- the aqueous cleavage of the Si-N bond of Si(NH2)(OH)2-NH2 (a cluster model of silicon nitride) by HF with HCl, 3 further explicit waters, etchant at 1 mol/L, its parts already together, associative path: B3LYP-D4/C-PCM (remark: this method missed its lab check; ωB97M-V's Si-N barriers are far below those from measured etch rates) Gibbs energy change at 25 °C on going from the structure at the foot of the ωB97M-V barrier to the one at its top 34.3 kJ/mol